First-principles data

According to r²SCAN with spin–orbit coupling, electrons in Mg6GeO8 (Fm-3m) has a Seebeck coefficient at 600 K (doping 1e+18 per cm³) of -458 μV/K, a Seebeck coefficient at 600 K (doping 1e+19 per cm³) of -264 μV/K and a Seebeck coefficient at 600 K (doping 1e+20 per cm³) of -100 μV/K.